Ni<sub>3</sub>Pt<sub>9</sub>Al<sub>4</sub> (space group Amm2, No. 38)
functional: r²SCAN
formation energy per atom: -0.70 eV/atom

CuScSe<sub>2</sub> (space group P3m1, No. 156)
functional: PET-OMAD-S+D3(BJ) (machine-learned potential)
formation energy per atom: -1.09 eV/atom

monoclinic BaBiO<sub>3</sub> (space group C2/m, No. 12)
functional: rSCAN
remark: doubtful: it includes the strain energy of another functional's geometry
formation energy per atom: -2.04 eV/atom

C<sub>5</sub>H<sub>7</sub>Cl<sub>2</sub>N<sub>5</sub> (space group Pnma, No. 62)
functional: SevenNet-0+D3(BJ) (machine-learned potential)
formation energy per atom: -0.31 eV/atom

GdCu<sub>2</sub>O<sub>4</sub> (space group I4<sub>1</sub>/a, No. 88)
functional: MACE-MPA-0 (machine-learned potential)
formation energy per atom: -1.79 eV/atom

Ca<sub>4</sub>PbSeI<sub>2</sub> (space group P2/m, No. 10)
functional: SevenNet-0 (machine-learned potential)
remark: doubtful: it relaxed to a cell whose proportions differ from the given one's by over 8%
formation energy per atom: -1.28 eV/atom

PtNiSi (space group P4/nmm, No. 129)
functional: TPSS
remark: doubtful: it includes the strain energy of another functional's geometry
formation energy per atom: -0.67 eV/atom

CdSnZn2Te4 (space group C2/m)
functional: r²SCAN
formation energy per atom: -0.29 eV/atom

BaLa<sub>2</sub>Ir (space group R-3m, No. 166)
functional: PET-OMat-S (machine-learned potential)
formation energy per atom: -0.45 eV/atom

In3B2PAs4 (space group Imm2)
functional: r²SCAN
formation energy per atom: 0.04 eV/atom

NaAg<sub>3</sub>HfS<sub>4</sub> (space group Ima2, No. 46)
functional: HSE06
formation energy per atom: -0.80 eV/atom

Cs<sub>2</sub>GeClBr<sub>3</sub> (space group Immm, No. 71)
functional: vdW-DF-C09
remark: doubtful: it includes the strain energy of another functional's geometry
formation energy per atom: -1.81 eV/atom

MgBi<sub>2</sub>O<sub>6</sub> (space group C2/m, No. 12)
functional: LDA
remark: doubtful: it includes the strain energy of another functional's geometry
formation energy per atom: -1.39 eV/atom

ScPtAu<sub>2</sub> (space group P4/mmm, No. 123)
functional: RPA@PBEsol
remark: doubtful: it includes the strain energy of another functional's geometry
formation energy per atom: -0.65 eV/atom

VCo<sub>2</sub>Si<sub>3</sub> (space group R3m, No. 160)
functional: r²SCAN
formation energy per atom: -0.43 eV/atom

C<sub>14</sub>H<sub>10</sub>Sb<sub>4</sub> (space group P-1, No. 2)
functional: LDA
remark: doubtful: it includes the strain energy of another functional's geometry
formation energy per atom: 0.21 eV/atom

MgAu2SiS4 (space group I-42m)
functional: PET-OMat-S (machine-learned potential)
formation energy per atom: -0.49 eV/atom

Sn2W2S3Se5 (space group P3m1)
functional: LDA
remark: doubtful: it includes the strain energy of another functional's geometry
formation energy per atom: -0.33 eV/atom

Ca<sub>2</sub>Pd<sub>4</sub>AgSb<sub>3</sub> (space group P-4m2, No. 115)
functional: PET-OMat-S (machine-learned potential)
formation energy per atom: -0.66 eV/atom

Cr<sub>4</sub>Mg (space group I4/m, No. 87)
functional: LAK
remark: doubtful: it includes the strain energy of another functional's geometry
formation energy per atom: 0.80 eV/atom

ordered Ba2Cu2Te0.5S0.5Se2 (space group P-1)
functional: LDA
remark: doubtful: it includes the strain energy of another functional's geometry
formation energy per atom: -1.10 eV/atom

Ti<sub>3</sub>S<sub>3</sub>Se<sub>2</sub>Te (space group P3m1, No. 156)
functional: LDA
remark: doubtful: it includes the strain energy of another functional's geometry
formation energy per atom: -1.09 eV/atom

BaVO3 (space group P-3m1)
functional: PBEsol
formation energy per atom: -2.80 eV/atom

NbCo<sub>6</sub>Cu<sub>5</sub> (space group Cmmm, No. 65)
functional: PBEsol
formation energy per atom: 0.13 eV/atom